Within WC, a V_Sn (q = 0) center in rutile SnO2 (periodic cell with 24 atoms) is found to have a net μ_spin per cell of 3.942 Bohr magnetons and a largest local spin magnetic moment μ_spin of 0.564 Bohr magnetons.